2H-MoTe2 (P63/mmc) with Hf on 4.17% of the Mo sites (5.4×10²⁰ cm⁻³), bulk layered crystal, periodic array of neutral dopants, at the undoped r2SCAN+rVV10 lattice, site symmetry mm2, no spin-orbit coupling | TASK on r2SCAN+rVV10 geometries (remark: not checked against measurements; another form is close in energy, and other methods may prefer it) | Hf character of the CBM 0.5 % | CBM exchange splitting ΔE$_{ex}$ (minority − majority) 0.082 eV